Calculated properties

r²SCAN gives Zr4AlSn in I422 a mean Bader basin volume (Zr) of 20.2 Å³, a mean Bader basin volume (Al) of 21.5 Å³ and a mean Bader basin volume (Sn) of 29.5 Å³. r²SCAN predicts that NaCuAl2Se4 in I-42m has a mean electron effective mass of 0.22 m_e. r²SCAN gives ZnNa2Si2O6 in C2/c an electron density of states mass of 0.48 m_e, an effective density of conduction states at 300 K of 8.3e+18 per cm³, a distance to the next conduction band of 1.56 eV, a hole mass of 2.6 m_e, a hole density of states mass of 3.0 m_e and an effective density of valence states at 300 K of 1.3e+20 per cm³. r2SCAN+rVV10 predicts that AgCuGe2Te4 in Fmm2 has a resistivity times mean free path along worst axis of 152 ×10⁻¹⁶ Ω m². r²SCAN gives Zr2HfC3 in P-3m1 an elastic constant (C11) of 471 GPa, an elastic constant (C12) of 114 GPa, an elastic constant (C13) of 120 GPa, an elastic constant (C33) of 466 GPa, an elastic constant (C44) of 183 GPa and an elastic constant (C14) of 8.1 GPa. r²SCAN gives ThZr2F12 in C2/m a mean Bader basin volume (Th) of 16.0 Å³, a mean Bader basin volume (Zr) of 9.5 Å³ and a mean Bader basin volume (F) of 13.9 Å³. HSE06 gives Mn2Tl3RbCl9 in P-3m1 a computed band gap of 0.0 eV. r²SCAN gives GaCuRh2 in Fm-3m a mean Bader basin volume (Rh) of 15.6 Å³, a mean Bader basin volume (Cu) of 10.3 Å³ and a mean Bader basin volume (Ga) of 10.7 Å³. r2SCAN+SOC predicts that Mo3WTe2Se6 in P-6m2 has a r2SCAN gap with the coupling of 0.61 eV. r²SCAN gives ScMg3 in Fm-3m a bulk modulus of 46 GPa. r²SCAN predicts that AgKCO3 in Pcca has a distance to the next valence band of 0.00 eV. r²SCAN gives Zr2S in Pnnm an electrons per atom (filled shells, Zr 4d) of 3.2, a band centre from the Fermi level (filled shells, Zr 4d) of -2.05 eV, an electrons per atom (filled shells, S 3p) of 4.4 and a band centre from the Fermi level (filled shells, S 3p) of -5.83 eV.